Computed values

TaTi₂SiC₄ (P3m1, no. 156), biaxially strained by -4.5% in the (101̄0) plane | AM05 | D(E) averaged from about 0.2 eV below to about 0.2 eV above EF 0.267 states/eV per atom
lonsdaleite Si, +2.25% shear deformation between [112̄0] and [0001] | sX-LDA | computed lowest direct bandgap 1.250 eV | direction-averaged hole mass mh (harmonic mean) 0.259 m_e [experiment: unstrained Si (diamond, Fd-3m): hole mass = 0.52 m_e (300 K); unstrained Si (phase not stated): smallest direct gap = 3.45 eV (5 K, at Γ point)]